First-principles data

ScPd3 (Fm-3m) was studied in r2SCAN+rVV10, where its formation energy equals -0.7 eV/atom. Mg$_7$Si$_2$Sb$_2$ (Cmm2) was studied in HSE06, where its calculated band gap equals 0.6 eV. Within r2SCAN, a (001)-oriented surface of MnRu$_3$ (Pmmn) is found to have a surface energy of 2.6 J/m2. Within r2SCAN, Li5(B2H7)2(BH4)3 (P21/c) is found to have a formation energy of -0.3 eV/atom. CoNbF$_6$ (P2$_1$/c) was studied in r2SCAN+U, where its net magnetic moment equals 0.0 μB/atom. Within r2SCAN+U, NiIr$_2$O$_5$ (Cc) is found to have a density of 10.13 g/cm³ and an energy above competing phases of 143 meV/atom. ErFe4Si2 (Pnnm) (no spin) was studied in r2SCAN, where its volume equals 13 Å³/atom. Within r2SCAN, TiAg$_7$ (Fm$\bar{3}$m) is found to have a bulk modulus of 99 GPa. SrZnTe2 (P21/m) was studied in r2SCAN, where its net magnetic moment equals 0.0 μB/atom. Within r2SCAN, a (111)-oriented surface of MgB$_{12}$H$_9$ (C2) (remark: may be polar) is found to have a surface energy of 0.6 J/m2. tetragonal spinel CuRh$_2$O$_4$ was studied in r2SCANh, where its calculated least direct gap equals 1.03 eV, its density equals 7.38 g/cm³ and its energy above competing phases equals 17 meV/atom. Within r2SCAN, AlPO$_4$ (I$\bar{4}$2m) is found to have a calculated least direct gap of 6.47 eV. TiGe$_2$O$_6$ (Pnnm) was studied in r2SCAN+U, where its calculated least direct gap equals 1.97 eV. ordered Ge$_{0.25}$Si$_{0.75}$ (R$\bar{3}$m) was studied in r2SCAN, where its volume equals 21 Å³/atom. IrTa$_2$O$_7$ (P4/mbm) was studied in r2SCAN+rVV10, where its net magnetic moment equals 0.0 μB/atom. Within r2SCAN+U, ZrV$_2$O$_6$ (Cm) is found to have a largest atomic moment of 0.76 μB, a magnetisation of 0.00 T and a lead of parallel spins over the best other order of -5 meV per magnetic atom.